DFT results

potassium metaantimonate (KSbO₃) [Pnma], under biaxial strain of +2.4% in the (100) plane by DFT-PBEsol => lattice constant a 5.559 Å, lattice constant b 8.156 Å, lattice constant c 5.776 Å, density 5.297 g/cm³, mean distance to the nearest neighbour 2.155 Å, shortest distance from Sb to its first shell of neighbours 2.007 Å
Al₄O₅ [Cmcm], at 2.5 GPa by HSE06@PBE => calculated band gap 1.75 eV